Calculated properties

Formula  Space group  Case  Theory  Remark  ⁶⁷Zn quadrupolar coupling constant C_Q [MHz]  η  net spin within the atom's Voronoi cell [electrons]  s-orbital spin population in the atom's PAW sphere [electrons]  Atomic p spin population ρ_p (PAW sphere) [electrons]  d contribution to the site's PAW-sphere spin magnetisation [electrons]
wurtzite ZnO  P63mc  Ag on Zn's site next to N on O's site, charge +1, spin 1/2, about Cs symmetry, nucleus: Zn with 3 O at 1.94 to 1.96 Å, 3.09 Å from the atom with the most spin, mean of 2 alike  HSE06  this charge is never the stable one; the ground state is unsure  29.7  0.21  -0.091  -0.014  -0.020  -0.003